DFT results

r2SCAN predicts that Co6YbGe6 (P6/mmm) has an occupation n_5d per Yb atom of 2.5, an occupied Yb 5d band center relative to the Fermi level of -4.99 eV, an occupation n_4f per Yb atom of 13.7, an occupied Yb 4f band center relative to the Fermi level of -0.36 eV, an occupation n_3d per Co atom of 7.9 and an occupied Co 3d band center relative to the Fermi level of -2.27 eV.

r²SCAN+rVV10 predicts that BiMgInBr6 (P-31c) has an occupation n_6s per Bi atom of 2.0, a centre of gravity of the occupied Bi 6s states with respect to the top of the valence band of -10.23 eV, an occupation n_6p per Bi atom of 2.0, an occupation n_5s per In atom of 1.9, a centre of gravity of the occupied In 5s states with respect to the top of the valence band of -2.19 eV and an occupation n_5p per In atom of 0.8.